Simulation summary

HfTi2Zn (P4/mmm) was studied in PET-MAD-S 1.6 (machine-learned potential) (remark: doubtful: it relaxed to a cell whose proportions differ from the given one's by over 8%), where its volume equals 17.8 Å³ per atom.
Within GGA-PBEsol, LaCoSn5 (P4/mmm) is found to have a volume of 23.2 Å³ per atom.
NbAg4 (I4/m) (-2% biaxial strain parallel to (001)) was studied in r²SCAN, where its volume equals 17.0 Å³ per atom.
Within PET-MAD-S 1.6 (machine-learned potential), Hg3Be3Se4Te2 (P3m1) is found to have a volume of 24.9 Å³ per atom.